r2SCAN on r2SCAN+rVV10 geometries gives an N atom (in NH2; bonded to 2 H, and to 2 Al of the surface) of the adsorbed product of the step NH3 → NH2* + H* (NH3 dissociates at a bond to H) on clean Al(111) (coverage 0.91 × 10¹⁴ cm⁻²) (remark: the product may have lower forms) a ground-state Bader charge of N of -1.78 e, a Bader charge on core-ionised N, counting the hole's positive charge of -1.53 e and a gain in QTAIM electron population of the adsorbate due to the core hole (exaggerates the charge transfer) of 0.34.
r2SCAN meta-GGA gives a defect pair of Be replacing B and Be replacing B in boron nitride (BN) in #216 (charge state 0) (remark: the ground state's spin is unsure) a net atomic charge from Bader analysis for one N atom 1.1 Å from the center of the defect of -2.08 e, a N Bader charge (mean of 4 atoms, 2.1 Å from defect centre) of -2.23 e, a B Bader charge (mean of 2 atoms, 2.2 Å from defect centre) of 2.20 e, a N Bader charge (mean of 2 atoms, 2.8 Å from defect centre) of -2.12 e, a net atomic charge from Bader analysis for one B atom 2.9 Å from the center of the defect of 2.20 e and a B Bader charge (mean of 3 atoms, 3.3 Å from defect centre) of 2.20 e.
r2SCAN meta-GGA gives Y on Al's site next to a vacancy of N in wurtzite AlN in P63mc (charge +3, atom: N with 3 Al at 1.87 to 1.88 Å and 1 Y at 2.14 Å, 2.1 Å from the defect) a ground-state Bader charge of N of -2.22 e and a change in N Bader charge relative to the perfect crystal of 0.18 e.
r2SCAN meta-GGA gives a defect pair of substitutional N and substitutional Ga in germanium (Ge) (at the measured lattice, charge 0, atom: N with 3 Ge at 2.08 to 2.09 Å and 1 Ga at 2.18 Å, part of the defect) a ground-state Bader charge of N of -1.34 e.
r2SCAN on r2SCAN+rVV10 geometries gives an N atom (in C4H12NSi; bonded to 2 C and Si, and to Ta of the surface) of reacted SiMe2(NMe2)2 (split into C4H12NSi (on Ta), C2H5N (on Ta) and H (on Ta)) on clean Ta(110) (coverage 0.81 × 10¹⁴ cm⁻²) (remark: other products may be lower) a ground-state Bader charge of N of -1.50 e, a Bader charge on core-ionised N, counting the hole's positive charge of -1.32 e and a gain in QTAIM electron population of the adsorbate due to the core hole (exaggerates the charge transfer) of 0.61.
r2SCAN on r2SCAN+rVV10 geometries predicts that an N atom (bonded to H and 2 C, and to Hf of the surface) of intact adsorbed HNMe2 on fluorinated monoclinic HfO2(-111), with 18.3 F per nm² (coverage 0.76 per nm²) (remark: the surface is metastable, as it has a lower form; a bond of the surface opens) has a ground-state Bader charge of N of -1.19 e, a Bader charge on core-ionised N, counting the hole's positive charge of -1.19 e and a gain in QTAIM electron population of the adsorbate due to the core hole (exaggerates the charge transfer) of 0.18.
r2SCAN on r2SCAN+rVV10 geometries predicts that a surface N atom (bonded to H and 3 Ti, and to Zr of the adsorbate; donating an H bond to Cl; 0.1 Å above the adsorbate-free surface's top heavy atom; one of 3 alike) beside intact adsorbed ZrCl4 on TiN(111), with a full layer of NH in the places of the next N (coverage 1.08 per nm²) (remark: an idealized termination) has a ground-state Bader charge of N of -1.60 e, a Bader charge on core-ionised N, counting the hole's positive charge of -1.42 e and an initial-state ΔBE(N 1s) range across like atoms (max − min) of 0.18 eV.
r2SCAN on r2SCAN+rVV10 geometries gives an N atom (in C4H13N2OTi; bonded to 2 C and Ti, and to Ta of the surface) of the adsorbed product of the step O-Ti(NMe2)3* + H2O → O-Ti(NMe2)2(OH)* + HNMe2 (earlier: Ti(NMe2)4 binds at O-H and loses NMe2 as HNMe2) on amorphous Ta$_{2}$O$_{5}$ surface with OH at an areal density of 4.7 nm⁻² (coverage 0.79 × 10¹⁴ cm⁻²) (remark: one small patch, and a learned potential made the glass; the surface is metastable, as it has a lower form; the product may have lower forms) a ground-state Bader charge of N of -1.27 e, a Bader charge on core-ionised N, counting the hole's positive charge of -1.20 e and a gain in QTAIM electron population of the adsorbate due to the core hole (exaggerates the charge transfer) of 0.27.
r2SCAN meta-GGA predicts that an N atom (bonded to 6 Ti at 2.10 to 2.20 Å; 2.9 Å from the defect's centre; 4.3 Å into the electrode from the electrode's other outer plane) at O on N's site (4.3 Å into the electrode from the electrode's outer plane) in a stack of monoclinic ZrO2(010) between TiN(001) electrodes with 5.5 more O per nm² (remark: one small model of the interface) has a ground-state Bader charge of N of -1.83 e.
r2SCAN on r2SCAN+rVV10 geometries gives an N atom (in a molecule with no bond to the surface; bonded to 2 H and C; accepting an H bond from N, donating 2 H bonds to N) of intact adsorbed aniline on a-Si$_{3}$N$_{4}$ surface at coverages of 4.3 nm⁻² for NH$_{2}$ and 4.3 nm⁻² for NH (coverage 0.86 × 10¹⁴ cm⁻²) (remark: one small patch, and a learned potential made the glass; the surface is metastable, as it has a lower form) a ground-state Bader charge of N of -1.34 e, a Bader charge on core-ionised N, counting the hole's positive charge of -1.32 e and a gain in QTAIM electron population of the adsorbate due to the core hole (exaggerates the charge transfer) of 0.14.
r2SCAN on r2SCAN+rVV10 geometries gives an N atom (in a molecule with no bond to the surface; bonded to 2 H and N; accepting an H bond from O; one of 2 alike) of intact adsorbed N2H4 on Si(100)-(2×1), with one OH and one H on each dimer, and every OH on the same side of the row (coverage 0.85 per nm²) (remark: the surface is metastable, as it has a lower form) a ground-state Bader charge of N of -0.84 e, a Bader charge on core-ionised N, counting the hole's positive charge of -0.97 e, a gain in QTAIM electron population of the adsorbate due to the core hole (exaggerates the charge transfer) of 0.16 and an initial-state ΔBE(N 1s) range across like atoms (max − min) of 0.08 eV.
r2SCAN on r2SCAN+rVV10 geometries gives an N atom (in NH; bonded to H, and to C and Si of the surface; accepting an H bond from O, donating an H bond to O) of reacted NH (turned into CH4N (with CH3 from the slab, on Si)) on α-cristobalite SiO2(101) with 2.4 OSiMe3 and 2.4 OH per nm² (coverage 0.61 per nm²) (remark: one of several forms of this termination; other products may be lower) a ground-state Bader charge of N of -1.56 e, a Bader charge on core-ionised N, counting the hole's positive charge of -1.34 e and a gain in QTAIM electron population of the adsorbate due to the core hole (exaggerates the charge transfer) of 0.55.
r2SCAN on r2SCAN+rVV10 geometries gives an N atom (bonded to H, C and Si, and to Zr of the surface; donating an H bond to O) of intact adsorbed SiH2(NHtBu)2 on bare, unpassivated ($\bar{1}$11) surface of the monoclinic polymorph of ZrO$_{2}$ (coverage 0.75 × 10¹⁴ cm⁻²) a ground-state Bader charge of N of -1.54 e, a Bader charge on core-ionised N, counting the hole's positive charge of -1.39 e and a gain in QTAIM electron population of the adsorbate due to the core hole (exaggerates the charge transfer) of 0.21.
r2SCAN on r2SCAN+rVV10 geometries gives an N atom (in C6H16NSi; bonded to 2 C and Si, and to Al of the surface) of the adsorbed product of the step SiH3* → SiH2* + H* (earlier: SiH3(NiPr2) dissociates at its bond to NiPr2) on clean α-Al$_{2}$O$_{3}$(0001) surface (coverage 0.73 × 10¹⁴ cm⁻²) (remark: the product may have lower forms) a ground-state Bader charge of N of -1.48 e, a Bader charge on core-ionised N, counting the hole's positive charge of -1.31 e and a gain in QTAIM electron population of the adsorbate due to the core hole (exaggerates the charge transfer) of 0.18.
r2SCAN on r2SCAN+rVV10 geometries gives an N atom (bonded to N and C) of intact adsorbed benzotriazole on anatase TiO$_{2}$(001) hydroxylated to 4.7 terminal OH groups/nm² (coverage 0.78 × 10¹⁴ cm⁻²) (remark: the real surface's full reconstruction is left out) a ground-state Bader charge of N of -0.60 e, a Bader charge on core-ionised N, counting the hole's positive charge of -0.72 e and a gain in QTAIM electron population of the adsorbate due to the core hole (exaggerates the charge transfer) of 0.13.
r2SCAN on r2SCAN+rVV10 geometries predicts that an N atom (bonded to H, and to 3 Mo of the surface) of intact adsorbed NH on clean Mo(110) (coverage 0.89 × 10¹⁴ cm⁻²) has a ground-state Bader charge of N of -1.43 e, a Bader charge on core-ionised N, counting the hole's positive charge of -1.33 e and a gain in QTAIM electron population of the adsorbate due to the core hole (exaggerates the charge transfer) of 0.70.